Simulation summary

DFT-HSE06 predicts that BiInO3 [Pna21] (+1.5% biaxial strain in the (010) plane, other dimensions held) has a mean distance to the nearest neighbour of 2.145 Å and a shortest distance from Bi to its first shell of neighbours of 2.132 Å. DFT-r2SCAN gives monoclinic PbSi3C3Sn [Pm] ((001) in-plane biaxial strain of +2%, no out-of-plane cell relaxation) a mean distance to the nearest neighbour of 2.003 Å, a shortest distance from Sn to its first shell of neighbours of 2.259 Å and a longest distance from Sn to its first shell of neighbours of 2.552 Å. DFT-r2SCAN gives rhombohedral CuSiSbS [R3m] (in the unit cell of CuSiAsS) a mean distance to the nearest neighbour of 2.215 Å and a mean distance from the Sb site to its 4 nearest neighbours of 2.481 Å. DFT-r2SCAN gives tetragonal VZn2Al [P4/mmm] (in the unit cell of NbZn2Al) a mean distance to the nearest neighbour of 2.750 Å and a mean distance from the V site to its 12 nearest neighbours of 2.770 Å. DFT-r2SCAN gives delafossite silver aluminate [R-3m] (-2.25% [1-100] uniaxial strain, lateral dimensions fixed) a mean distance to the nearest neighbour of 1.942 Å, a shortest distance from O to its first shell of neighbours of 1.888 Å and a longest distance from O to its first shell of neighbours of 2.104 Å. DFT-r2SCAN gives rhombohedral calcium metaplumbate [R-3] (in the unit cell of CaSnO3) a mean distance to the nearest neighbour of 2.126 Å and a mean distance from the Pb site to its 6 nearest neighbours of 2.156 Å. r2SCAN+D3(BJ) predicts that trigonal HfTiSe2Te2 [P-3m1] (+1.5% [11-20] uniaxial strain, lateral dimensions fixed) has a mean distance to the nearest neighbour of 2.719 Å, a shortest distance from Hf to its first shell of neighbours of 2.843 Å and a longest distance from Hf to its first shell of neighbours of 2.852 Å. DFT-r2SCAN predicts that rhombohedral KNbO3 [R3m] (+1.5% shear strain between [11-20] and [1-100]) has a mean distance to the nearest neighbour of 2.060 Å, a shortest distance from O to its first shell of neighbours of 1.882 Å and a longest distance from O to its first shell of neighbours of 2.167 Å. DFT-HSE06 gives rhombohedral Ti2Fe3P2 [R3m] (in the unit cell of Ti2Ru3P2) a mean distance to the nearest neighbour of 2.487 Å and a mean distance from the Fe site to its first shell of neighbours of 2.627 Å. DFT-r2SCAN predicts that trigonal PbZnSeTe [P3m1] (in the unit cell of CdZnSeTe) has a mean distance to the nearest neighbour of 2.607 Å and a mean distance from the Pb site to its 4 nearest neighbours of 2.899 Å. DFT-r2SCAN predicts that orthorhombic tungsten trioxide [Pbcm] (remark: doubtful: two programs disagree under PBEsol) has a mean distance to the nearest neighbour of 1.796 Å. r2SCAN+D3(BJ) gives triclinic ZnTlF6 [P-1] (in the unit cell of HgTlF6) a mean distance to the nearest neighbour of 1.967 Å and a mean distance from the Zn site to its 4 nearest neighbours of 1.904 Å. DFT-r2SCAN gives tetragonal ordered HgS0.5Se0.5 [P-4m2] (in the unit cell of Cd2SSe) a mean distance to the nearest neighbour of 2.589 Å and a mean distance from the Hg site to its 4 nearest neighbours of 2.601 Å. DFT-r2SCAN gives tetragonal BaSrCu2S2F2 [P4mm] (shear strain of +3.6% between the [110] and [001] directions) a mean distance to the nearest neighbour of 2.442 Å, a shortest distance from Ba to its first shell of neighbours of 2.595 Å and a longest distance from Ba to its first shell of neighbours of 2.633 Å. DFT-r2SCAN predicts that orthorhombic ordered HfSi0.5Ge0.5 [Amm2] (in the unit cell of Ti2SiGe) has a mean distance to the nearest neighbour of 2.481 Å and a mean distance from the Hf site to its 7 nearest neighbours of 2.664 Å. DFT-r2SCAN predicts that tetragonal Lu3Zn2Ga [P4/mmm] (in the unit cell of Y3Zn2Ga) has a mean distance to the nearest neighbour of 3.082 Å and a mean distance from the Lu site to its 8 nearest neighbours of 3.088 Å. DFT-r2SCAN gives hexagonal Ga3AsSb2 [P6_3mc] (in the unit cell of Al3AsSb2) a mean distance to the nearest neighbour of 2.567 Å and a mean distance from the Ga site to its 4 nearest neighbours of 2.606 Å. DFT-PBEsol predicts that orthorhombic Ag2PtCu2Al3 [Cmm2] (in the unit cell of Ir2PtCu2Al3) has a mean distance to the nearest neighbour of 2.559 Å and a mean distance from the Ag site to its 12 nearest neighbours of 2.674 Å. DFT-r2SCAN predicts that tetragonal AgTlGeSe4 [I-4] (in the unit cell of AgInGeSe4) has a mean distance to the nearest neighbour of 2.462 Å and a mean distance from the Tl site to its 4 nearest neighbours of 2.695 Å. DFT-r2SCAN predicts that orthorhombic ordered W0.8Mo0.2 [Fmmm] (+2.4% [010] uniaxial strain, lateral dimensions fixed) has a mean distance to the nearest neighbour of 2.739 Å, a shortest distance from Mo to its first shell of neighbours of 2.738 Å and a longest distance from Mo to its first shell of neighbours of 2.786 Å. DFT-r2SCAN predicts that rhombohedral Ag2SnCl6 [R-3] has a mean distance to the nearest neighbour of 2.516 Å, a lattice constant a of 6.724 Å and a mean distance from the Sn site to its 6 nearest neighbours of 2.463 Å. DFT-r2SCAN predicts that orthorhombic Ba2Cd2In [Immm] (remark: doubtful: two programs disagree under PBEsol) has a mean distance to the nearest neighbour of 3.259 Å, a lattice constant b of 6.345 Å and a lattice constant c of 10.86 Å. DFT-r2SCAN predicts that PbF3 [Fm-3m] (on the lattice of SnF3) has a mean distance to the nearest neighbour of 2.079 Å and a mean distance from the Pb site to its 6 nearest neighbours of 2.176 Å. DFT-r2SCAN gives cubic Nb6IrAl [Pm-3] (in the unit cell of W6IrAl) a mean distance to the nearest neighbour of 2.542 Å and a mean distance from the Nb site to its 14 nearest neighbours of 2.895 Å. DFT-r2SCAN predicts that tetragonal SrCuN [P4_2/mmc] (in the unit cell of CaCuN) has a mean distance to the nearest neighbour of 2.059 Å and a mean distance from the Sr site to its 4 nearest neighbours of 2.498 Å. DFT-r2SCAN gives cubic ordered TiGa0.5Al0.5 [Fm-3m] (in the unit cell of Sc2GaAl) a mean distance to the nearest neighbour of 2.907 Å and a mean distance from the Ti site to its 8 nearest neighbours of 2.907 Å. DFT-r2SCAN predicts that tetragonal magnesium selenide [P4_2/mnm] ((100) in-plane biaxial strain of +1.6%, no out-of-plane cell relaxation) has a mean distance to the nearest neighbour of 2.588 Å, a shortest distance from Se to its first shell of neighbours of 2.588 Å and a longest distance from Se to its first shell of neighbours of 2.619 Å. DFT-HSE06 gives orthorhombic Lu2S2Te [Immm] (in the unit cell of Sc2S2Te) a mean distance to the nearest neighbour of 2.627 Å and a mean distance from the Lu site to its 6 nearest neighbours of 2.699 Å. DFT-r2SCAN gives AgNO3 [R-3c] (+4.5% shear strain between [0001] and [11-20]) a mean distance to the nearest neighbour of 1.486 Å, a shortest distance from O to its first shell of neighbours of 1.255 Å and a longest distance from O to its first shell of neighbours of 1.258 Å. DFT-r2SCAN gives tetragonal HfPt2Si2 [I4/mmm] (in the unit cell of HfNi2Si2) a mean distance to the nearest neighbour of 2.316 Å and a mean distance from the Pt site to its 4 nearest neighbours of 2.314 Å. DFT-r2SCAN gives orthorhombic Zr3NiO [Cmcm] ((010) in-plane biaxial strain of +1.5%, no out-of-plane cell relaxation) a mean distance to the nearest neighbour of 2.388 Å, a shortest distance from O to its first shell of neighbours of 2.306 Å and a longest distance from O to its first shell of neighbours of 2.346 Å. DFT-r2SCAN predicts that orthorhombic SrCaIr4Ge4 [Cmmm] ((001) in-plane biaxial strain of +1.5%, no out-of-plane cell relaxation) has a mean distance to the nearest neighbour of 2.627 Å, a shortest distance from Ge to its first shell of neighbours of 2.466 Å and a longest distance from Ge to its first shell of neighbours of 2.814 Å.